Simulation summary

| crystal | space group | method | remark | Lu2Ti2O7–Lu2Zr2O7 mixing energy (Fd-3m endmembers as reference) [meV/atom] |
|---|---|---|---|---|
| ordered Lu2Zr1.5Ti0.5O7 | R-3m | optB88-vdW | doubtful: it includes the strain energy of another functional's geometry | 2.617 |